Computed values

Task: estimate the r²SCAN+rVV10 result for acetylacetone (enol) adsorbed on hydroxylated monoclinic HfO2(-111), with 2.3 terminal OH, 2.3 bridging OH and 2.3 H2O per nm² (coverage 0.76 per nm², reacted: split into C5H7O2 (on Hf) and H (on O), 1 O-H bond opened) (remark: not checked against measurements; other products may be lower).
Answer: reactive adsorption energy from the gas (negative if exothermic) -1.47 eV

Task: estimate the HSE06-D3//r²SCAN+rVV10 result for trisilylamine adsorbed on amorphous InGaZnO4 with 6.9 OH per nm² (coverage 0.86 per nm², reacted: split into Si3NH8 (on O) and H (on Ga), 1 Si-H bond opened) (remark: not checked against measurements; one small patch, and a learned potential made the glass; the surface is metastable, as it has a lower form; other products may be lower).
Answer: reactive adsorption energy from the gas (negative if exothermic) -1.96 eV

Task: estimate the rev-vdW-DF2 result for the band of the Si-H stretch of SiH bonded to Si (one mode per cell) at the reacting site after the step Si2H5* → SiH* + SiH4(g) (at two bonded surface atoms (Si-Si2H5 and Si-H)) on otherwise H-terminated Si(110) (in-plane cell area of 1.3 nm²) (remark: the product may have lower forms).
Answer: harmonic vibrational wavenumber ν̃ 2012 1/cm

Q: What does CCSD(T)//ωB97X-D3(BJ) give for the gas-phase dissociative ionization e⁻ + ZrFCl → ZrCl + F⁺ + 2 e⁻ (remark: not checked against measurements; a ground state's spin is unsure)?
A: The thermodynamic threshold energy at 0 K is 24.28 eV.

Q: What does r²SCAN + T-matrix and Boltzmann transport give for Y on C's site in C in Fd-3m (neutral, 1 unpaired electron, 1e20 defects/cm³) (remark: this method missed its lab check; leaves out scattering by the defect's spin or reorientation; rough, as a distortion around the defect is nearly unstable)?
A: The mode-averaged phonon-defect scattering rate at 4 THz with only the interatomic force constants (IFCs) perturbed is 84 ns⁻¹, the mode-averaged phonon-defect scattering rate at 6 THz with only the interatomic force constants (IFCs) perturbed is 200 ns⁻¹, the mode-averaged phonon-defect scattering rate at 8 THz with only the interatomic force constants (IFCs) perturbed is 230 ns⁻¹, the mode-averaged phonon-defect scattering rate at 12 THz with only the interatomic force constants (IFCs) perturbed is 210 ns⁻¹, the mode-averaged phonon-defect scattering rate at 16 THz with only the interatomic force constants (IFCs) perturbed is 180 ns⁻¹ and the mode-averaged phonon-defect scattering rate at 24 THz with only the interatomic force constants (IFCs) perturbed is 140 ns⁻¹.

Task: estimate the PBE0-D3(BJ)//ωB97X-D3(BJ) result for gaseous SeO2F2 (name: difluorodioxoselenium) (remark: this method's mean absolute error is over its lab check's limit).
Answer: EA_adiab 2.93 eV

Q: What does r2SCAN meta-GGA give for an In atom (with a share of the trapped electrons; neighbours O at 2.12, 2.16 and 2.23 Å; nearest metal In at 2.84 Å; 2.12 Å from the defect) at an O vacancy (charge 0; the missing O was bonded to 4 In; nearest metals In at 2.1 Å, In at 2.2 Å, In at 2.6 Å, In at 2.7 Å and Zn at 3.3 Å) in a-InZnO (In:Zn = 5:1) (remark: not checked against measurements; a learned potential made the glass; the structure isn't a minimum in HSE06; with the core hole its sign may differ)?
A: The ΔE_B(In 1s, initial state) with respect to the pristine-film In average is 0.65 eV and the In 1s binding energy shift in the initial-state approximation, relative to the same atom without the defect is 0.32 eV.

Task: estimate the RPBE//rev-vdW-DF2 result for the reaction dmbd* → CH3C(CH)C(CH2)CH3* + H* on Ru(10-11) (dmbd: 2,3-dimethylbutadiene).
Answer: reaction barrier measured from the adsorbed reactant 0.53 eV and transition-state energy referenced to the vapour-phase reactant -0.51 eV

Task: estimate the PBEsol ΔSCF on r²SCAN+rVV10 geometries result for a Ru atom (in C5H5Ru; bonded to 5 C, and to 4 Mo of the surface) of the adsorbed product of the step RuCp2 → Ru(C5H5)* + C5H5* on bare Mo(110) (coverage 0.89 per nm²) (remark: its lab check passed, but had no case like this; its calibration, in a metal, may not carry over; the product may have lower forms; less sure for a transition metal in a compound).
Answer: binding energy of the Ru 3d5/2 photoemission line (zero at the Fermi level, calibrated using one measured line) 279.56 eV

Q: What does HSE06 at r²SCAN's lattice give for a pair made of an Al atom occupying a Si lattice site and a P atom occupying a Si lattice site (AlSi–PSi) in HfSiO4 in I41/amd (charge 0, Cs symmetry, local vibrational mode: the only one) (remark: its lab check passed, but had no case like this; may lie within the host's longitudinal optical band)?
A: The ω_harm is 1149 1/cm.

Task: estimate the HSE06 on r²SCAN geometries result for an O atom (neighbours Ga at 1.86 Å (which has 3 O), In at 2.21 Å (6 O), In at 2.27 Å (5 O); 3.04 Å from the defect) at an O vacancy (charge +1; the missing O was bonded to 2 In and 1 Ga; nearest metals Ga at 1.8 Å, In at 2.5 Å, In at 2.6 Å, Ga at 2.9 Å and In at 3.6 Å) in a-InGaO (In:Ga = 3:1) (remark: a learned potential made the glass; it may ionize in a larger cell; this form is never the stable one in HSE06).
Answer: s-like net spin within the atom's PAW radius 0.005 electrons and p-orbital spin population in the atom's PAW sphere 0.056 electrons

Task: estimate the RPBE result for the L12 Al3Sc(111) / about 5 Å of melt-quenched TiN / L12 Al3Sc(111) junction (selected as lowest-energy of 3 small samples, stacking from the bottom, close-packed rows parallel, aligned leads) (remark: the same calculation in r2SCAN missed its lab check; a learned potential made the glass; the film has reacted with the leads).
Answer: rigid-separation work at the weakest cleavage plane 2.13 J/m2, relaxed work of separation at the weakest unrelaxed cut 2.00 J/m2, rigid work of separation (between the lower Al3Sc and the TiN) 3.28 J/m² and rigid work of separation (between the TiN and the upper Al3Sc) 5.16 J/m²

Task: estimate the r2SCAN meta-GGA result for the 16 Ga atoms in amorphous InGaZnO_x (In/Ga/Zn molar ratio 4/2/3) (no defects, quench #4) (remark: not checked against measurements; a learned potential made the glass).
Answer: initial-state σ(ΔE_B) of Ga 1s across atoms 0.22 eV, minimum minus mean Ga 1s binding energy in the initial-state approximation -0.36 eV and largest positive deviation of the initial-state Ga 1s core-electron binding energy (CEBE) from its mean over the atoms 0.35 eV

Q: What does CCSD(T)//PBE0-D3(BJ) give for the gas-phase reaction [ZnH2]2 → 2 ZnH2 (remark: not checked against measurements)?
A: The reaction enthalpy for dissociation at 298 K is 57.4 kJ/mol.

Task: estimate the RPBE//r²SCAN+rVV10 result for the reaction PhCOOH → C7H5O2* + H* (by O-H scission; PhCOOH = benzoic acid) on bare Cu(111) (0.88 nm² cell) (remark: r2SCAN+rVV10 missed its lab check on barriers).
Answer: activation energy E_a referenced to the adsorbed state 1.04 eV and transition-state energy referenced to the reactants at infinite separation 1.77 eV

Q: What does r²SCAN+rVV10 give for a single Ag adatom on hydroxylated α-Al2O3(0001), with 15.3 bridging OH per nm² (unreacted with the surface) (remark: this method missed its lab check)?
A: The −E_ads, relative to the free atom (positive for stable adsorption) is 0.64 eV.